{"formula": "GeSi7C2", "sg": "R3m", "case": "at 6 GPa", "xc": "MACE-MPA-0 (machine-learned potential)", "volume [Å3/atom]": 16}
{"formula": "O₅TiV₂", "sg": "No. 63", "case": "lattice fixed to that of Al₂TiO₅", "xc": "HSE06", "remark": "doubtful", "calculated VBM–CBM gap [eV]": 1.2}
{"formula": "BLi₂N₂Na", "sg": "No. 139", "xc": "HLE17", "m_e* [mₑ]": 0.44}
{"formula": "CdCu₂GeSe₂Te₂", "sg": "No. 42", "xc": "r2SCAN", "a-axis lattice constant [Å]": 8.446, "b [Å]": 8.490, "unit-cell parameter c [Å]": 11.52, "mass density [g/cm^3]": 5.833, "mean NN distance [Å]": 2.499}